DFT results

Within HSE06, an O atom (bonded to 3 Al at 1.77 to 1.95 Å; 2.9 Å from the defect's centre; 2.7 Å into the amorphous Al2O3 from the interface) at an O vacancy with added S (charge 0; 5.3 Å into the amorphous Al2O3 from the interface) in a stack of amorphous Al$_{2}$O$_{3}$ on an amorphous InGaZnO$_{4}$ substrate (remark: one small model of the interface) is found to have a ground-state IAO charge of O of -0.91 e. An O atom (bonded to 3 Hf at 2.02 to 2.09 Å; 2.5 Å from the defect's centre; 3.3 Å into the monoclinic HfO2 from the interface) at an O vacancy (charge -2; 2.5 Å into the monoclinic HfO2 from the interface) in a stack of monoclinic HfO2(001) on amorphous SiO2 was studied in HSE06 (remark: one small model of the interface), where its ground-state IAO charge of O equals -0.70 e.